First-principles data

TiN(111) with a full O layer on the sites of the next N layer and one third of the O terminated by H, versus amorphous HfO2 (6.7 OH/nm²), initial uptake of tetrakis(dimethylamido)hafnium after the inhibitor acetylacetone (enol) (100 Pa; a full layer wherever it stays), at 10 Pa precursor by transition-state theory on optB88-vdW//r2SCAN+rVV10 (no better than guessing on published processes) (remark: r2SCAN+rVV10 missed its lab check on sticking probabilities; first steps on ideal surfaces, not a film's selectivity; one patch of a glass that a learned potential made; the limits are for a further step that takes 1 s or no time; this approach missed its lab check on selectivity; uptake on HfO2 may be too low; uptake on oxidised TiN is rough) => lower limit of log10(uptake rate on oxidized TiN / uptake rate on HfO2) at 150 °C 12.4, lower limit of log10(uptake rate on oxidized TiN / uptake rate on HfO2) at 250 °C 12.0, lower limit of log10(uptake rate on oxidized TiN / uptake rate on HfO2) at 350 °C 11.8, upper limit of lg(R_TiN,ox/R_HfO2) at T = 150 °C 18.5, upper limit of lg(R_TiN,ox/R_HfO2) at T = 250 °C 19.7, upper limit of lg(R_TiN,ox/R_HfO2) at T = 350 °C 18.9